- orthorhombic Pb₃O₄ (100)/cubic SiGe (110) heterostructure: r²SCAN+rVV10 with HSE06 band edges valence-band edge of Pb₃O₄ above that of SiGe -1.31 eV, conduction-band edge of Pb₃O₄ above that of SiGe -0.57 eV